{"formula": "Hg4CdSeTe4", "sg": "I-4", "xc": "SevenNet-l3i5 (machine-learned potential)", "lowest optical phonon at the zone centre (negative if imaginary) [cm⁻¹]": 19.38}
{"formula": "TiRu2Al", "sg": "No. 123", "case": "+1% uniaxial strain along [001]", "xc": "DFT-PBEsol", "lowest optical phonon at the zone centre (negative if imaginary) [cm⁻¹]": 157.4}
{"formula": "Sn2GeSi", "sg": "P-4m2", "case": "-0.5% biaxial strain in the (001) plane", "xc": "MACE-MPA-0 (machine-learned potential)", "lowest optical phonon at the zone centre (negative if imaginary) [cm⁻¹]": 66.77}
{"formula": "Co2Pt2VGe", "sg": "No. 187", "xc": "MACE-MPA-0 (machine-learned potential)", "lowest optical phonon at the zone centre (negative if imaginary) [cm⁻¹]": -26.37}